NbTa4 (I4/mmm)
functional: r²SCAN
near-Fermi-level density of states (DOS, window half-width ≈ 0.2 eV): 1.316 states/eV per atom
orientationally averaged unscreened plasma frequency: 8.344 eV
in-plane Drude plasma frequency: 8.597 eV
Drude ħω_p (c-axis component): 7.812 eV
direction-averaged resistivity scaling figure of merit (ρ_0λ): 4.535 10⁻¹⁶ Ω m²
ab-plane ρ × λ: 4.274 10⁻¹⁶ Ω m²

TiPtCu (P4/nmm, tetragonal)
functional: HSE06
near-Fermi-level density of states (DOS, window half-width ≈ 0.2 eV): 0.269 states/eV per atom

MgScPdNi (F-43m)
functional: HISS
near-Fermi-level density of states (DOS, window half-width ≈ 0.2 eV): 0.451 states/eV per atom
mean carrier speed at the Fermi energy: 7.593 10⁵ m/s
modulus of rigidity (Hill average): 32.11 GPa
polycrystalline Young's modulus (Hill): 87.49 GPa
second-order elastic constant C11: 132.9 GPa
second-order elastic constant C12: 92.58 GPa

SrFeCoSi2 (I-4m2)
functional: MS-B86bl
near-Fermi-level density of states (DOS, window half-width ≈ 0.2 eV): 0.582 states/eV per atom

YNiAs (P63/mmc, hexagonal)
functional: WC
near-Fermi-level density of states (DOS, window half-width ≈ 0.2 eV): 0.461 states/eV per atom

Y2ZrN3 (P-3m1, trigonal), at 16 GPa
functional: HSE12s
near-Fermi-level density of states (DOS, window half-width ≈ 0.2 eV): 0.155 states/eV per atom

Zr5Nb3 (P4/mmm, tetragonal)
functional: r²SCAN
near-Fermi-level density of states (DOS, window half-width ≈ 0.2 eV): 1.693 states/eV per atom

Pd2Ni (I4/mmm, tetragonal), +3% uniaxial strain along [001]
functional: PBEsol
near-Fermi-level density of states (DOS, window half-width ≈ 0.2 eV): 1.566 states/eV per atom
mean carrier speed at the Fermi energy: 2.872 10⁵ m/s
DOS spin polarization near E_F: -70.26 %
largest on-site spin moment: 0.860 μB
strain-induced change in total energy: 4.191 meV atom⁻¹
applied uniaxial stress (σ > 0 for tension): 3.438 GPa

SnSeTe (P-3m1, trigonal)
functional: rev-vdW-DF2
near-Fermi-level density of states (DOS, window half-width ≈ 0.2 eV): 0.619 states/eV per atom

ScAu4Al (F-43m, cubic)
functional: SCAN
near-Fermi-level density of states (DOS, window half-width ≈ 0.2 eV): 0.253 states/eV per atom

Zr3TaC2N2 (R-3m, rhombohedral), +3% biaxial strain in the (0001) plane, other dimensions held
functional: HSE06
near-Fermi-level density of states (DOS, window half-width ≈ 0.2 eV): 0.274 states/eV per atom
strain-induced change in total energy: 41.41 meV atom⁻¹
direction-averaged in-plane stress σ_ip (positive for tension): 17.44 GPa

MnGaGe (P4/nmm, tetragonal), +2.25% shear strain between [110] and [001]
functional: r²SCAN
near-Fermi-level density of states (DOS, window half-width ≈ 0.2 eV): 0.507 states/eV per atom
DOS spin polarization near E_F: -24.15 %
largest on-site spin moment: 3.315 μB
strain-induced change in total energy: 1.567 meV atom⁻¹
τ: 1.407 GPa
experimental value: unstrained MnGaGe (Cu2Sb type, P4/nmm): ordered moment = 1.66 μB (for Mn, M(I) site)

SrLaSi2 (Pmc21, orthorhombic)
functional: PBEsol
near-Fermi-level density of states (DOS, window half-width ≈ 0.2 eV): 0.799 states/eV per atom
modulus of rigidity (Hill average): 38.41 GPa
polycrystalline Young's modulus (Hill): 94.93 GPa
ν_H: 0.236
isotropic aggregate V_P: 4.910 km/s
polycrystalline transverse sound velocity: 2.887 km/s

SrCuZn (P4/nmm, tetragonal)
functional: HSE06
near-Fermi-level density of states (DOS, window half-width ≈ 0.2 eV): 0.531 states/eV per atom

RuSi (P4/nmm)
functional: OFR2
near-Fermi-level density of states (DOS, window half-width ≈ 0.2 eV): 0.518 states/eV per atom
mean carrier speed at the Fermi energy: 3.474 10⁵ m/s

C49 zirconium disilicide, -1.5% uniaxial strain along [100]
functional: LDA
near-Fermi-level density of states (DOS, window half-width ≈ 0.2 eV): 0.246 states/eV per atom